Computed values

Zn8S5Te3 (P3m1), Hg substituting for Zn (site 6 of 8), 1 in 32 by MACE-MPA-0 (machine-learned potential) -> substitutional energy 1.24 eV
Zr5Ru4Ni(110) surface (P4/mmm), 6.8 Å thin film by HSE12s (remark: doubtful: it includes the strain energy of another functional's geometry) -> E_surf 2.25 J/m2
G-phase MnAl12, substitutional vanadium impurity at the Mn site, sublattice concentration 1/4 by GGA-PBEsol -> electronic DOS in a window of about ±0.4 eV centered on the Fermi energy 0.349 states/eV per atom
RbSrCl2Br(101) surface (P4/mbm), 4.7 Å thin film by r²SCAN -> E_surf 0.29 J/m2
Ti4SnC2Se (P-6m2) by GGA-PBEsol -> electronic DOS in a window of about ±0.2 eV centered on the Fermi energy 0.435 states/eV per atom, G_VRH 111.2 GPa, E_VRH 270.2 GPa, C11 295.8 GPa, C12 89.92 GPa, C13 87.28 GPa
FrOsF6 (R-3), neutral Li interstitial, 24-atom cell by AM05 -> net magnetic moment of the simulation cell (spin only) 8 μ_B, highest spin moment of any atom 2.020 μ_B
Sr3CaRh8 (Cm), neutral Sr vacancy (next to 3 Ca, 12 Rh and 1 Sr), 36-atom cell, from the pure elements by PET-OMat-S (machine-learned potential) -> defect formation enthalpy ΔH_f 2.66 eV
ZrTiO4 (P2/c), substitutional Bi impurity at the Zr site, sublattice concentration 1/4 by r²SCAN -> substitutional energy 8.66 eV
RuCuAl4(101) surface (P4/nbm), 11.7 Å thin film by HSE -> theoretical E_gap 0.00 eV
YHBrI (P63mc) by rVV10 -> C13 9.88 GPa, C33 36.51 GPa, C44 7.60 GPa, Hill-averaged Poisson ratio 0.262
RuGaF6 (R-3), neutral Ru vacancy defect, 32-atom supercell, referenced to the pure elements by r²SCAN (remark: doubtful) -> defect formation enthalpy ΔH_f 3.81 eV
Ir9FeSn8 (Cm), far pair by GGA-PBEsol -> electronic DOS in a window of about ±0.4 eV centered on the Fermi energy 0.519 states/eV per atom, electron spin polarization in an energy window around E_F -2.74 %, net magnetic moment of the simulation cell (spin only) 7.644 μ_B, highest spin moment of any atom 3.102 μ_B, pair binding energy (negative = bound) 0.054 eV
Rh3Al2Pt22 (Fmm2), intermediate pair by r²SCAN -> shortest Al···Al pair distance d_min 3.893 Å
BaMgO2 (P3121), neutral O vacancy, 36-atom cell, from the pure elements by mBEEF (remark: doubtful: it includes the strain energy of another functional's geometry) -> defect formation enthalpy ΔH_f 6.48 eV
Mg7In2 (P-31m) by MS0 (remark: doubtful) -> electronic DOS in a window of about ±0.2 eV centered on the Fermi energy 0.318 states/eV per atom
NbRh2Al3, (110)-cut slab, around 8 Å in thickness, indices relative to the ordered structure's axes, outermost Al exchanged for Ti by r²SCAN -> theoretical E_gap 0.00 eV